Calculated properties

According to r²SCAN+D3(BJ), orthorhombic MoNb₂TaS₈ [Pmm2] has a lattice parameter a of 3.293 Å, a length of lattice vector b of 12.22 Å and a unit-cell edge length c of 5.712 Å. According to optB88-vdW, Bi substituting for Se (site 2 of 5) in ZrPt4S5Se5 [Cm] (10% Bi) has a computed largest eigenvalue gap in the neighborhood of the Fermi level of 0.206 eV and a computed HOMO-LUMO energy gap ΔE_HL of 0.000 eV. According to HSE, a neutral Zr-site vacancy (site 1 of 2) in hexagonal PdZrAs [P6₃/mmc] (vs. pure elements, 36 atoms/cell) (remark: doubtful: it includes the strain energy of another functional's geometry) has a defect formation energy of 2.73 eV. At the HSEsol level, monoclinic ordered Cd₀.₇₅Zn₀.₂₅Te [Cm] shows an orientationally averaged effective hole mass (harmonic average) of 0.265 mₑ. At the r²SCAN level, Ga replacing Al in tetragonal AlYGe [I4/mmm] (1/10 substitution) shows a lattice parameter a of 4.123 Å, a unit-cell edge length c of 14.37 Å, an average nearest-neighbor distance at the 12-coordinate dopant site of 2.950 Å and a ΔV_atom/V_atom of 0.325 %. According to r²SCAN, P substituting for Se (site 1 of 2) in Pb2SeTe [P4/mmm] (1 in 6) (remark: doubtful) has a total spin magnetic moment of the cell of 0.437 μB and a highest spin magnetic moment among all atomic sites of 0.164 μB. According to HSE12s, BaSrNCl [R3m] has a computed lowest direct band-gap energy E_dir of 2.496 eV. According to SOGGA, hexagonal Bi₂PdY₆ [P6̄2m] has a computed bandgap energy of 0.00 eV.